DFT results

Q: What does r2SCAN+rVV10 give for In₃MgTe₄ [#121]?
A: The density is 6.14 g/cm³, the energy above competing phases is 150 meV/atom, the cohesive energy is 2.91 eV/atom and the states at Fermi level is 0.32 per eV per atom.

Task: estimate the DFT-PBEsol result for Nb₁₂Ta₇N₂₀ [#187].
Answer: density 10.68 g/cm³, energy above competing phases 47 meV/atom and states at Fermi level 0.18 per eV per atom

Q: What does DFT-r2SCAN give for ThY₆CaC₁₀ [#10]?
A: The density is 5.20 g/cm³, the energy above competing phases is 31 meV/atom, the cohesive energy is 6.46 eV/atom and the states at Fermi level is 0.31 per eV per atom.

Q: What does DFT-r2SCAN give for ReMo₂GeSi₅ [#107]?
A: The density is 8.07 g/cm³, the energy above competing phases is 90 meV/atom, the cohesive energy is 5.40 eV/atom and the states at Fermi level is 0.24 per eV per atom.

Task: estimate the DFT-r2SCAN result for Sr(NO3)2 [Pa-3].
Answer: density 3.00 g/cm³, energy above competing phases -355 meV/atom and cohesive energy 4.33 eV/atom
In experiments on Sr(NO3)2 (Pa-3), the density is 2980 kg/m³.

Task: estimate the r2SCAN+rVV10 result for Rb2HgF4 [Cmce].
Answer: density 5.31 g/cm³, energy above competing phases 6 meV/atom and cohesive energy 3.26 eV/atom

Q: What does r2SCAN+U give for WRh₂O₆ [#136]?
A: The density is 8.30 g/cm³ and the energy above competing phases is -3 meV/atom.

Task: estimate the r2SCAN+rVV10 result for KBaGaC6 [P-3m1].
Answer: density 3.38 g/cm³, energy above competing phases -1 meV/atom, cohesive energy 6.02 eV/atom and states at Fermi level 0.26 per eV per atom

Task: estimate the optB86b-vdW result for GaClF₂ [#130].
Answer: density 3.37 g/cm³ and energy above competing phases 102 meV/atom

Task: estimate the DFT-r2SCAN result for ScSiTe [P4/nmm] (no spin).
Answer: density 5.16 g/cm³, cohesive energy 4.43 eV/atom and states at Fermi level 0.465 per eV per atom

Task: estimate the DFT-r2SCAN result for Al₂V₅C₃ [#166].
Answer: density 5.09 g/cm³, energy above competing phases 3 meV/atom, cohesive energy 5.93 eV/atom and states at Fermi level 0.50 per eV per atom

Task: estimate the DFT-r2SCAN result for Ga₅ZnHfP₇ [#21].
Answer: density 4.58 g/cm³ and energy above competing phases 111 meV/atom

Q: What does DFT-r2SCAN give for Sc2CO [R-3m]?
A: The density is 4.09 g/cm³, the energy above competing phases is 20 meV/atom and the cohesive energy is 6.75 eV/atom.

Q: What does DFT-r2SCAN give for Al₃MgCu₂PS₅ [#160]?
A: The density is 3.13 g/cm³, the energy above competing phases is 130 meV/atom, the cohesive energy is 4.13 eV/atom and the states at Fermi level is 0.12 per eV per atom.

Q: What does optB86b-vdW give for MoAsTe₂ [#164]?
A: The density is 6.99 g/cm³ and the energy above competing phases is 13 meV/atom.

Task: estimate the DFT-r2SCAN result for SrMg2N2 [P-3m1].
Answer: density 3.80 g/cm³, energy above competing phases -30 meV/atom and cohesive energy 3.83 eV/atom

Task: estimate the DFT-r2SCAN result for PdNiLaP₂ [#129].
Answer: density 7.32 g/cm³, energy above competing phases -11 meV/atom, cohesive energy 4.99 eV/atom and states at Fermi level 0.36 per eV per atom

Q: What does r2SCAN+rVV10 give for ZrY₆N₆F₂ [#166]?
A: The density is 5.94 g/cm³, the energy above competing phases is 26 meV/atom, the cohesive energy is 6.60 eV/atom and the states at Fermi level is 0.18 per eV per atom.

Task: estimate the r2SCAN+rVV10 result for Ag2In2TeSe3 [C2].
Answer: density 5.79 g/cm³, energy above competing phases 6 meV/atom and cohesive energy 3.21 eV/atom

Task: estimate the r2SCAN+rVV10 result for MgTh2O2Te3 [I4/mmm].
Answer: density 7.79 g/cm³, energy above competing phases 51 meV/atom and cohesive energy 5.83 eV/atom

Q: What does vdW-DF-cx give for Pb₂BaO₃ [#147]?
A: The density is 6.90 g/cm³ and the energy above competing phases is 52 meV/atom.

Task: estimate the DFT-r2SCAN result for Sc₇Ac₈YO₂₄ [#2].
Answer: density 7.62 g/cm³, energy above competing phases 9 meV/atom and cohesive energy 7.02 eV/atom

Task: estimate the DFT-r2SCAN result for LuZnGaO4 [P2/m].
Answer: density 7.28 g/cm³ and cohesive energy 5.38 eV/atom

Task: estimate the r2SCAN+rVV10 result for OsIrSbTeS₂ [#29].
Answer: density 10.45 g/cm³, energy above competing phases 87 meV/atom and cohesive energy 5.03 eV/atom